* CaNi2Si2 (space group I4/mmm): r2SCAN bulk modulus K 114 GPa